First-principles data

We ran SCAN+rVV10 on AuAsTe4 (C2/m) and found that its E_f is -0.06 eV/atom.